Computed values

AgBi3O4Br2 [No. 38]
functional: HSE06 hybrid DFT
calculated band gap: 3.0 eV

PdF4 [No. 43]
functional: HISS
calculated band gap: 3.9 eV

SnGe5Si5C [No. 8]
functional: DFT (PBEsol)
calculated band gap: 0.0 eV

KNbO3 [No. 148]
functional: DFT (PBEsol)
calculated band gap: 4.1 eV

MgZrPd2 [No. 225], (110) slab, 4.6 Å thin film
functional: HSE06 hybrid DFT
calculated band gap: 0.0 eV

Ca6Pt5Au [Immm], (001) surface, 14.7 Å film
functional: HSE06 hybrid DFT
calculated band gap: 0.0 eV

V3Cr [P4/mmm], (110) surface, 4.1 Å film
functional: HSE06 hybrid DFT
calculated band gap: 0.0 eV

Cs2SnBrI3 [Immm], (100) surface, 8.6 Å film
functional: HSE06 hybrid DFT
calculated band gap: 1.9 eV

vacancy-ordered double perovskite Rb2PdBr6 [No. 225]
functional: HSE06 hybrid DFT
calculated band gap: 1.6 eV

Y2Cu2Ga [No. 15], (010) slab, 8.1 Å thin film
functional: DFT-LDA
calculated band gap: 0.0 eV

Zr3Ti3Ir2 [R32]
functional: AM05
calculated band gap: 0.0 eV

Ag3Cu2 [No. 99], (110) slab, 8.1 Å thin film
functional: r2SCAN+D3(BJ)+SOC
calculated band gap: 0.0 eV

AuNi3Sn3 [Cm], (010) surface, 10.0 Å film
functional: DFT (PBEsol)
calculated band gap: 0.0 eV

MgYPdAu [No. 216], (110) slab, 11.9 Å thin film
functional: r2SCAN+SOC
calculated band gap: 0.0 eV

RuRhNi2 [No. 119], (100) slab, 5.4 Å thin film
functional: HSE06 hybrid DFT
calculated band gap: 0.0 eV

RbNaS [No. 129], (100) slab, 7.0 Å thin film
functional: sX-LDA
calculated band gap: 2.1 eV